Calculated properties

| crystal | symmetry | system | method | remark | result |
|---|---|---|---|---|---|
| Na$_3$LiC$_2$O$_6$ | P$\bar{6}$m2 | - | r²SCAN | doubtful | hole mass (harmonic mean over directions) 1.996 m_e |
| TaPt$_2$Ni | Pmmn | Ti substituting for Ta, 1/8 substitution | PET-OMat-S (machine-learned potential) | - | substitution energy -0.35 eV |